Calculated properties

compound	case	method	remark	adsorption energy before reaction (negative if bound) [eV]	reaction energy (from the separated reactants to the separated products) [eV]	reaction energy (from the separated reactants to the separated products, at the best site found) [eV]	reaction energy (from the separated reactants to the adsorbed products, before desorption) [eV]	desorption energy of the gaseous product [eV]
hydroxylated (101) surface of α-cristobalite SiO2, 4.9 OH nm⁻², all single silanols	reaction O-H* + SbCl3 → O-SbCl2* + HCl (first ligand exchange), surface cell area 1.63 nm²	RPBE//r2SCAN+rVV10	not checked against measurements	0.09	0.65	0.46	0.83	-0.18